Calculated properties

Task: estimate the rev-vdW-DF2 result for the band of the rock of CH3 bonded to Si (mixed with the motion of the slab's own bonds; the 3rd highest in wavenumber of 3 such; one mode per cell) at the reacting site before the step O-SiMe3* + AlCl3 → O-AlCl2* + SiMe3Cl (earlier: SiMe3(NMe2) binds at O-H and loses NMe2 as HNMe2) on hydroxylated α-cristobalite SiO₂(101) (single silanols, 4.9 OH/nm²) (cell area 1.6 nm²) (remark: such values missed their lab check in r2SCAN+rVV10; less sure, as it couples to atoms that were held).
Answer: harmonic wavenumber 658 cm-1